DFT results

With DFT-r2SCAN, we obtain for UNi₂SiC [Cmcm] a D(EF) of 0.73 per eV per atom.
With DFT-r2SCAN, we obtain for NiPt₆In [P4/mmm] a D(EF) of 0.95 per eV per atom.
With DFT-r2SCAN, we obtain for Ca3CuIn3Ge2 [P-62m] a D(EF) of 0.20 per eV per atom.
Calculations on ordered Hf₀.₅Ti₁.₅Ru [P4/mmm] with DFT-r2SCAN yield a D(EF) of 0.65 per eV per atom.
Calculations on La₂Ni₃CuAs₄ [P-4m2] with DFT-r2SCAN yield a D(EF) of 0.33 per eV per atom.
With DFT-r2SCAN, we obtain for RhPtAg [P4/nmm] a D(EF) of 0.78 per eV per atom.
Calculations on Ti₄AgGaC₂ [P6₃/mmc] with DFT-r2SCAN yield a D(EF) of 0.51 per eV per atom.
With DFT-r2SCAN, we obtain for Y₃CoGa₃Si₂ [P-62m] a D(EF) of 0.23 per eV per atom.